First-principles data

- cubic MgCoSb (F-43m, no. 216): PBEsol (remark: without LO-TO splitting) ω_max(Γ) 267 1/cm